Simulation summary

Formula  Space group  System  Theory  Remark  Result
Co3Mn  Pm-3m  (111) surface, 5.9 Å film  PBEsol  doubtful  D(E) averaged from about 0.2 eV below to about 0.2 eV above E_F 1.738 states/eV per atom
B27 FeB  -  (001) facet, 7.9 Å thin film  LDA  -  D(E) averaged from about 0.2 eV below to about 0.2 eV above E_F 0.762 states/eV per atom; DOS spin polarization near E_F -51.91 %; max. atomic spin moment m_s 1.703 μB
Co3Ir  P63/mmc, no. 194  (0001) facet, 6.2 Å thin film  PBE  -  D(E) averaged from about 0.2 eV below to about 0.2 eV above E_F 1.263 states/eV per atom; DOS spin polarization near E_F -32.73 %; max. atomic spin moment m_s 1.650 μB
CdCuSe2  R3m, no. 160  -  PBE  -  D(E) averaged from about 0.2 eV below to about 0.2 eV above E_F 0.560 states/eV per atom; ⟨v_F⟩ 4.114 10⁵ m/s
Al  -  (001) facet, 18.1 Å thin film  LDA  -  D(E) averaged from about 0.2 eV below to about 0.2 eV above E_F 0.391 states/eV per atom
InGaBi2  P-4m2, no. 115  -  PBE+D4  doubtful: the k-mesh, or the interpolation on it, may be too coarse  D(E) averaged from about 0.2 eV below to about 0.2 eV above E_F 0.274 states/eV per atom
CuSe  -  (110) film, ca. 8 Å thick, outermost selenium exchanged for tellurium  LDA  -  D(E) averaged from about 0.2 eV below to about 0.2 eV above E_F 0.898 states/eV per atom
B2 HfRu  -  (110) facet, 9.1 Å thin film  PBE  -  D(E) averaged from about 0.2 eV below to about 0.2 eV above E_F 0.595 states/eV per atom
zinc-blende TaC  -  (110) facet, 8.5 Å thin film  rev-vdW-DF2  -  D(E) averaged from about 0.2 eV below to about 0.2 eV above E_F 0.310 states/eV per atom
Cu2Sb  P4/nmm, no. 129  (001) facet, 12.3 Å thin film  PBE  doubtful  D(E) averaged from about 0.2 eV below to about 0.2 eV above E_F 0.403 states/eV per atom
CoAl6  -  (001) film, ca. 13 Å thick, outermost aluminum exchanged for copper  r²SCAN  -  D(E) averaged from about 0.2 eV below to about 0.2 eV above E_F 0.386 states/eV per atom
ZrTiSi2  Pmc21, no. 26  (010) facet, 10.3 Å thin film  BLYP  -  D(E) averaged from about 0.2 eV below to about 0.2 eV above E_F 0.719 states/eV per atom
PdNi4  R-3m, no. 166  (10-11) facet, 4.4 Å thin film  PBEsol  -  D(E) averaged from about 0.2 eV below to about 0.2 eV above E_F 1.794 states/eV per atom; DOS spin polarization near E_F -79.86 %; max. atomic spin moment m_s 0.874 μB
Ta3Ga2  P4/mbm  (100) surface, 3.4 Å film  PBEsol  -  D(E) averaged from about 0.2 eV below to about 0.2 eV above E_F 0.988 states/eV per atom
costibite CoSbS  Pmn21, no. 31  -  PBEsol  -  D(E) averaged from about 0.2 eV below to about 0.2 eV above E_F 0.191 states/eV per atom
TaNb3Ru4  Cmmm, no. 65  (010) facet, 6.0 Å thin film  PBE  -  D(E) averaged from about 0.2 eV below to about 0.2 eV above E_F 1.179 states/eV per atom
Mn3Ge  Pm-3m  (111) surface, 10.4 Å film  revPBE  -  D(E) averaged from about 0.2 eV below to about 0.2 eV above E_F 1.152 states/eV per atom; DOS spin polarization near E_F 9.55 %; max. atomic spin moment m_s 2.174 μB
PtPdSi2  Pmn21, no. 31  (010) facet, 16.6 Å thin film  r²SCAN+rVV10  -  D(E) averaged from about 0.2 eV below to about 0.2 eV above E_F 0.348 states/eV per atom
MgNSe3  R-3, no. 148  -  PBEsol+D3(BJ)  -  D(E) averaged from about 0.2 eV below to about 0.2 eV above E_F 0.166 states/eV per atom
CoAl  -  (110) film, thickness t ≈ 8 Å  LDA  -  D(E) averaged from about 0.2 eV below to about 0.2 eV above E_F 0.735 states/eV per atom
La  -  (0001) film, ca. 9 Å thick, outermost lanthanum exchanged for samarium  PBE  -  D(E) averaged from about 0.2 eV below to about 0.2 eV above E_F 5.481 states/eV per atom; DOS spin polarization near E_F 75.00 %; max. atomic spin moment m_s 5.738 μB
PtCu3  P2/m  (100) surface, 8.4 Å film  LDA  -  D(E) averaged from about 0.2 eV below to about 0.2 eV above E_F 0.495 states/eV per atom
AgPdAl2  Fm-3m, no. 225  -  PBE  -  D(E) averaged from about 0.2 eV below to about 0.2 eV above E_F 0.211 states/eV per atom; ⟨v_F⟩ 12.46 10⁵ m/s
MoSi3C4  P3m1, no. 156  (11-20) facet, 4.7 Å thin film  WC  -  D(E) averaged from about 0.2 eV below to about 0.2 eV above E_F 0.305 states/eV per atom
MgAg  R-3m, no. 166  -  PBE  -  D(E) averaged from about 0.2 eV below to about 0.2 eV above E_F 0.306 states/eV per atom
ZrPtSe2Te2  Pm  sheet, 2 layers  PBE+D3(BJ)  -  D(E) averaged from about 0.2 eV below to about 0.2 eV above E_F 0.173 states/eV per atom
Co  -  (111) film, thickness t ≈ 8 Å  MS2  -  D(E) averaged from about 0.2 eV below to about 0.2 eV above E_F 0.846 states/eV per atom; DOS spin polarization near E_F -62.97 %; max. atomic spin moment m_s 1.858 μB
Ti3Mo4  C2/m, no. 12  -  PBE  -  D(E) averaged from about 0.2 eV below to about 0.2 eV above E_F 1.108 states/eV per atom
Au3In2Bi  C2/m, no. 12  (010) facet, 5.4 Å thin film  PBE  -  D(E) averaged from about 0.2 eV below to about 0.2 eV above E_F 0.495 states/eV per atom
HfOs  Pm-3m, no. 221  -  PBEsol  -  D(E) averaged from about 0.2 eV below to about 0.2 eV above E_F 0.144 states/eV per atom
Fe2GeSi  P21, no. 4  (100) facet, 4.6 Å thin film  PBE  -  D(E) averaged from about 0.2 eV below to about 0.2 eV above E_F 0.670 states/eV per atom; DOS spin polarization near E_F -29.48 %; max. atomic spin moment m_s 2.045 μB
Hf2TiN3  Immm, no. 71  (001) facet, 18.7 Å thin film  vdW-DF2  -  D(E) averaged from about 0.2 eV below to about 0.2 eV above E_F 0.517 states/eV per atom